According to DFT-r2SCAN, a neutral vacant vanadium site in beta-Li₃O₄V (in the vanadium-rich limit) has a formation energy E_f of 13.8 eV.
According to rev-vdW-DF2, Rb₂S₃Zr₂ [R3̄m] has a D_calc of 4.00 g/cm^3, a decomposition energy (negative if stable) of 141 meV per atom and an electronic density of states at the Fermi level N(E_F) of 0.36 per eV per atom.